## Ag2ZnSiTe4 (No. 82), temperature: 300, mass of: Si, mass: 118.7
Boltzmann equation in r2SCAN, with Si's mass set to 118.7 results
κ_l,avg (300 K, BTE, r2SCAN, mass of one element modified): 1.34 W/m-K
phonon thermal conductivity κ_ph in the highest-κ direction at room temperature, from the Boltzmann equation with r2SCAN and a modified mass for one element: 1.36 W/m-K
lowest directional κ_L at room temperature (r2SCAN, phonon BTE, mass of one element altered): 1.31 W/m-K
ratio of κ_ph along the most conductive direction to that along the least conductive at room temperature with one element assigned a different mass (Boltzmann transport, r²SCAN meta-GGA): 1.04
isotopically pure average lattice thermal conductivity at room temperature (r2SCAN, BTE, one element's mass changed): 1.35 W/m-K
r²SCAN BTE mode-averaged phonon linewidth normalized by frequency at room temperature with mass substitution on one element: 3.87 %